First-principles data

At the r²SCAN+rVV10 level, cubic HfW2(110) on a cubic Cs2PbCl6(110) substrate shows a minimum interfacial distance of 2.31 angstrom and an interface dipole potential step ΔV of -2.59 eV. At the r²SCAN+rVV10 level, cubic YP(100) on a hexagonal BaAgP(10-10) substrate shows a minimum interfacial distance of 2.38 angstrom and an interface dipole potential step ΔV of 0.33 eV. At the r²SCAN+rVV10 level, FeB-type ZrGe(010) on an orthorhombic YAlO3(001) substrate shows a minimum interfacial distance of 2.08 angstrom and an interface dipole potential step ΔV of 0.36 eV. According to r²SCAN+rVV10, β-Mn-type Mo3Al2C(100) on a cubic SnTe(100) substrate has a minimum interfacial distance of 2.54 angstrom and an interface dipole potential step ΔV of -0.03 eV.